the Ta-Al compound Ta2Al (I4/mcm) was studied in WC, where its density of states within about 0.2 eV of the Fermi level equals 0.575 states/eV per atom.
Within SevenNet-l3i5 (machine-learned potential), AgCuSi4P6 (Cm) is found to have an energy of formation of -0.17 eV per atom.
the Ti-Pt-Al compound TiPtAl5 (P4/mmm) was studied in HSEsol, where its volume equals 16.0 Å³ per atom.
Within r²SCAN, a neutral palladium-site vacancy (site 2 of 5) in Zr-Pd-Bi compound ZrPd14Bi (P4/mmm) (relative to the pure elements, supercell of 32 atoms) is found to have a defect formation energy of 1.06 eV.
Within PBEsol, the (110) surface plane of cadmium zinc sulfide CdZnS2 (Pmc21) (6.8 Å thick layer) is found to have an ionization potential of 5.94 eV.
The (11-20) surface plane of zirconium carbide Zr3C2 (R-3m) (8.3 Å thick layer) was studied in HSE06, where its density of states within about 0.2 eV of the Fermi level equals 0.456 states/eV per atom.
Within r²SCAN, arsenic replacing selenium (site 3 of 4) in Zn2MgSSe2 (Cm) (1 of 8 replaced) (remark: doubtful: the moment doesn't fit the electron count, so bands are partly filled on this k-mesh) is found to have a net spin moment of the cell of 0.776 μB and a largest spin moment on one atom of 0.231 μB.
Within r2SCAN+D3(BJ), a neutral Pd vacancy in YRh2PdGa4 (R-3m) (32-atom cell) is found to have a density of states within about 0.4 eV of the Fermi level of 0.438 states/eV per atom.
Within r2SCAN+SOC, a neutral barium-site vacancy in Ba-Zn-Ga compound BaZn3Ga (I4mm) (relative to the pure elements, supercell of 25 atoms) (remark: doubtful: it includes the strain energy of another functional's geometry) is found to have a defect formation energy of 3.08 eV.
Antimony replacing germanium (next to 3 Ge and 1 Si) in SiGe (Cmc21) (1 of 18 replaced) was studied in r²SCAN, where its substitution energy equals 0.85 eV.
the Mg-Hf-Ir compound MgHf2Ir3 (P4/mmm) was studied in r2SCAN+SOC (remark: doubtful), where its density of states within about 0.2 eV of the Fermi level equals 0.388 states/eV per atom.
Within PBEsol, a neutral tantalum-site vacancy (site 3 of 3) in Ta-V-Sn compound Ta3V4Sn (P4/mmm) (periodic cell with 32 atoms) is found to have a density of states within about 0.4 eV of the Fermi level of 1.203 states/eV per atom.